DFT results

According to rev-vdW-DF2 on r2SCAN+rVV10 geometries, single Re atom on suspended single-layer 1T-PtS2 with one V_S in the top face (remark: the same calculation in r2SCAN+rVV10 missed its lab check; a lower state that displaces an atom of the sheet isn't counted; a site away from the opening is lower) has an Eb at the lowest-energy site, relative to the free atom (positive = bound) of 4.70 eV.
At the RPBE on rescaled r2SCAN geometries level, the Ag_Mo + O_i defect complex in Mo (Im-3m, cubic) (108-site supercell, 2.11 Å apart, sharing no host neighbours, O beside 5 Mo) (remark: not checked against measurements; the interaction reaches far, so further shells and periodic images may matter) shows a pair binding energy (positive when binding is favorable) of 0.083 eV.
At the RPBE on rescaled r2SCAN geometries level, the C-O pair (interstitial C and interstitial O) in Ru (P63/mmc) (96-site supercell, 3.16 Å apart, sharing 1 host neighbour, C beside 6 Ru, O beside 4 Ru) (remark: not checked against measurements; may not be converged with the cell's size) shows a pair binding energy (positive when binding is favorable) of -0.132 eV.
According to rev-vdW-DF2 on r2SCAN+rVV10 geometries, one S atom on free-standing monolayer 1H-MoS2 with two S vacancies, one in each face and as close as they can be (remark: barely checked against measurements) has an Eb (most stable site, vs. free atom, positive when bound) of 5.99 eV and a relative stability vs an adatom on the pristine sheet at the deepest site (negative = more stable) of -3.86 eV.
At the DFT-r2SCAN level, the substitutional Ni-S pair (both on Cu sites) in Cu (Fm-3m, cubic) (108-site supercell, 3.66 Å apart, on lattice sites 3.57 Å apart, sharing 4 host neighbours) (remark: this method missed its lab check on indium's pairs in Cu and Ag) shows a pair binding energy (positive when binding is favorable) of -0.025 eV.
At the RPBE on rescaled r2SCAN geometries level, the defect pair of aluminum and off-center fluorine, each replacing one iridium atom, in Ir (Fm-3m, cubic) (108-site supercell, 4.41 Å apart, on lattice sites 4.72 Å apart, sharing 1 host neighbour, F beside 3 Ir) (remark: the same calculation in r2SCAN missed its lab check on indium's pairs in Cu and Ag; may include binding to the vacancy beside F) shows a pair binding energy (positive when binding is favorable) of 0.054 eV.
At the PBEsol on rescaled r2SCAN geometries level, the Ti_Al + O_i defect complex in AlRu (Pm-3m, cubic) (CsCl type structure, 108-site supercell, 4.52 Å apart, sharing no host neighbours, O beside 2 Al and 1 Ru) (remark: not checked against measurements) shows a pair binding energy (positive when binding is favorable) of 0.014 eV.
According to r2SCAN+rVV10, an individual B atom on a defect-free, free-standing trigonal prismatic (1H) MoS2 monolayer (remark: barely checked against measurements) has an Eb (most stable site, vs. free atom, positive when bound) of 2.79 eV.
At the rev-vdW-DF2 on r2SCAN+rVV10 geometries level, one V atom on free-standing monolayer 1T-HfSe2 with one Se vacancy in the upper face (remark: the same calculation in r2SCAN+rVV10 missed its lab check) shows an Eb at the lowest-energy site, relative to the free atom (positive = bound) of 3.92 eV and a lowest-energy-site energy with respect to an adatom on the pristine monolayer of -0.33 eV.
At the HSE06-D3(BJ) on r2SCAN+rVV10 geometries level, one O atom on a suspended h-BN monolayer with a N-centred tetravacancy (the N and its three nearest neighbours removed) (remark: barely checked against measurements) shows an Eb (most stable site, vs. free atom, positive when bound) of 4.88 eV.
At the PBEsol on rescaled r2SCAN geometries level, the Mn-O pair (Mn on Rh's site and interstitial O) in Rh (Fm-3m) (108-site supercell, 1.81 Å apart, sharing no host neighbours, O beside 3 Rh) (remark: not checked against measurements) shows a pair binding energy (positive when binding is favorable) of 0.808 eV.
According to DFT-r2SCAN, the Ru_Cu + N_i defect complex in Al2Cu (I4/mcm, tetragonal) (θ phase structure, 96-site supercell) (remark: not checked against measurements) has a binding energy (most stable structure identified, positive for attraction and negative for repulsion) of 0.090 eV.
At the HSE06-D3(BJ) on r2SCAN+rVV10 geometries level, h-BN monolayer (free-standing) with a four-atom hole from one N and its three neighbours, 6 rim atoms swapped for O, plus one Si atom (remark: barely checked against measurements) shows an Eb (most stable site, vs. free atom, positive when bound) of 0.57 eV and a relative stability vs an adatom on the pristine sheet at the deepest site (negative = more stable) of 0.21 eV.
At the r2SCAN+rVV10 level, one V atom on free-standing monolayer 1H-MoSe2 with a vacancy of one Mo and all its six Se neighbours (remark: this method missed its lab check; includes a lasting relaxation of the sheet; the empty opening is metastable) shows an Eb at the lowest-energy site, relative to the free atom (positive = bound) of 6.79 eV, an energy at the most stable site relative to bulk V of -1.88 eV and a lowest-energy-site energy with respect to an adatom on the pristine monolayer of -4.81 eV.
According to rev-vdW-DF2 on r2SCAN+rVV10 geometries, the system of one B atom and an unsupported 1H-WS2 monolayer with one vacant S site in its upper face (remark: barely checked against measurements) has an Eb (most stable site, vs. free atom, positive when bound) of 5.05 eV and a relative stability vs an adatom on the pristine sheet at the deepest site (negative = more stable) of -3.02 eV.
At the rev-vdW-DF2 on r2SCAN+rVV10 geometries level, one F guest atom on suspended monolayer graphene with a V2 vacancy in which the 4 rim carbons are replaced by N (remark: barely checked against measurements) shows an Eb (most stable site, vs. free atom, positive when bound) of 2.05 eV, an E_ads(½ F2) at the deepest site of -0.88 eV and a relative stability vs an adatom on the pristine sheet at the deepest site (negative = more stable) of -0.16 eV.
At the rev-vdW-DF2 on r2SCAN+rVV10 geometries level, one S atom on suspended monolayer h-BN with a tetravacancy from removing one N and its three nearest neighbours, its 6 edge atoms each passivated by one H (remark: barely checked against measurements) shows an Eb (most stable site, vs. free atom, positive when bound) of 1.36 eV and a relative stability vs an adatom on the pristine sheet at the deepest site (negative = more stable) of -0.38 eV.
According to PBEsol on rescaled r2SCAN geometries, the W_Al + O_i defect complex in Al (Fm-3m, cubic) (108-site supercell, 5.23 Å apart, sharing no host neighbours, O beside 4 Al) (remark: not checked against measurements; may not be converged with the k-mesh) has a pair binding energy (positive when binding is favorable) of 0.044 eV.
At the rev-vdW-DF2 on r2SCAN+rVV10 geometries level, isolated Zr atom on substrate-free 1T-PtS2 single layer with a cross-layer S vacancy pair on nearest-neighbour top and bottom sites (remark: the same calculation in r2SCAN+rVV10 missed its lab check; the empty opening is metastable; a lower state that displaces an atom of the sheet isn't counted) shows an Eb at the lowest-energy site, relative to the free atom (positive = bound) of 7.37 eV and a lowest-energy-site energy with respect to an adatom on the pristine monolayer of -1.65 eV.
According to DFT-r2SCAN, the defect pair of arsenic and off-center fluorine, each replacing one silicon atom, in NiSi (Pnma, orthorhombic) (MnP type structure, 96-site supercell) (remark: not checked against measurements; may include binding to the vacancy beside F; the interaction reaches far, so further shells and periodic images may matter) has a binding energy (most stable structure identified, positive for attraction and negative for repulsion) of 0.336 eV.
At the rev-vdW-DF2 on r2SCAN+rVV10 geometries level, one Se atom on free-standing pristine monolayer 1H-MoS2 (remark: barely checked against measurements) shows an Eb (most stable site, vs. free atom, positive when bound) of 1.65 eV.
At the r2SCAN+rVV10 level, one K atom on free-standing monolayer 1H-MoS2 with O substituting both S atoms of one column (remark: this method missed its lab check) shows an Eb at the lowest-energy site, relative to the free atom (positive = bound) of 2.39 eV, a transition-state energy relative to the isolated atom, for passage through the sheet of 7.09 eV, an energy at the most stable site relative to bulk K of -1.47 eV, a saddle-point energy for K permeation through the sheet, relative to bulk K of 8.01 eV, a lowest-energy-site energy with respect to an adatom on the pristine monolayer of -0.45 eV and an energy of the penetration transition state referenced to the adatom on the pristine sheet of 9.03 eV.
According to RPBE-D3(0) on r2SCAN+rVV10 geometries, one hydrogen atom on free-standing monolayer hexagonal BN with a B monovacancy whose 3 surrounding atoms are replaced by O (remark: barely checked against measurements) has an Eb (most stable site, vs. free atom, positive when bound) of 0.04 eV, an E_ads(½ H2) at the deepest site of 2.24 eV and a relative stability vs an adatom on the pristine sheet at the deepest site (negative = more stable) of 0.01 eV.
According to r2SCAN+rVV10, one H atom on free-standing graphene with a single C vacancy whose 3 rim atoms are replaced by N (remark: barely checked against measurements) has an Eb (most stable site, vs. free atom, positive when bound) of 4.83 eV, an E_ads(½ H2) at the deepest site of -2.50 eV and a relative stability vs an adatom on the pristine sheet at the deepest site (negative = more stable) of -3.98 eV.
According to HSE06+rVV10 on r2SCAN+rVV10 geometries, one Al atom on a free-standing trigonal-prismatic (1H) MoS2 monolayer with two adjacent S top-bottom pairs missing (remark: the same calculation in r2SCAN+rVV10 missed its lab check; at its deepest site the atom has taken the place of one Mo, which it pushed off) has an Eb at the lowest-energy site, relative to the free atom (positive = bound) of 3.62 eV and a lowest-energy-site energy with respect to an adatom on the pristine monolayer of -1.93 eV.
At the HSE06+rVV10 on r2SCAN+rVV10 geometries level, single Cs atom on freestanding pristine monolayer InSe (remark: the same calculation in r2SCAN+rVV10 missed its lab check; may not be converged) shows an Eb at the lowest-energy site, relative to the free atom (positive = bound) of 1.81 eV and a transition-state energy relative to the isolated atom, for passage through the sheet of 1.18 eV.
According to r2SCAN+rVV10, the system of one F atom and an unsupported 1H-MoS2 monolayer with one vacant S site in its upper face (remark: barely checked against measurements) has an Eb (most stable site, vs. free atom, positive when bound) of 4.46 eV, an E_ads(½ F2) at the deepest site of -3.61 eV and a relative stability vs an adatom on the pristine sheet at the deepest site (negative = more stable) of -3.08 eV.
According to rev-vdW-DF2 on r2SCAN+rVV10 geometries, one Nb atom on free-standing monolayer 1H-MoS2 with Re in place of one Mo (remark: the same calculation in r2SCAN+rVV10 missed its lab check; a lower state that displaces an atom of the sheet isn't counted) has an Eb at the lowest-energy site, relative to the free atom (positive = bound) of 5.18 eV and a lowest-energy-site energy with respect to an adatom on the pristine monolayer of -2.21 eV.
According to HSE06-D3(BJ) on r2SCAN+rVV10 geometries, one Cl guest atom on suspended monolayer graphene with a V2 vacancy in which the 4 rim carbons are replaced by N (remark: barely checked against measurements; a lower site may be missing) has an Eb (most stable site, vs. free atom, positive when bound) of 0.59 eV, an E_ads(½ Cl2) at the deepest site of 0.73 eV and a relative stability vs an adatom on the pristine sheet at the deepest site (negative = more stable) of 0.09 eV.
According to PBEsol on rescaled r2SCAN geometries, the C-H interstitial pair in Co (Fm-3m, cubic) (108-site supercell) (remark: not checked against measurements) has a binding energy (most stable structure identified, positive for attraction and negative for repulsion) of 0.015 eV.
According to r2SCAN+rVV10, one Ta atom on free-standing pristine monolayer h-BN, at 6% biaxial tension (remark: this method missed its lab check) has an Eb at the lowest-energy site, relative to the free atom (positive = bound) of 1.35 eV, a transition-state energy relative to the isolated atom, for passage through the sheet of 0.40 eV, an energy at the most stable site relative to bulk Ta of 6.95 eV and a saddle-point energy for Ta permeation through the sheet, relative to bulk Ta of 8.71 eV.
At the HSE06+rVV10 on r2SCAN+rVV10 geometries level, isolated Sr atom on substrate-free 1T-ZrS2 single layer with a cross-layer S vacancy pair on nearest-neighbour top and bottom sites (remark: the same calculation in r2SCAN+rVV10 missed its lab check; includes a lasting relaxation of the sheet; the empty opening is metastable) shows an Eb at the lowest-energy site, relative to the free atom (positive = bound) of 3.46 eV, a transition-state energy relative to the isolated atom, for passage through the sheet of -2.18 eV, a lowest-energy-site energy with respect to an adatom on the pristine monolayer of 0.28 eV and an energy of the penetration transition state referenced to the adatom on the pristine sheet of 1.55 eV.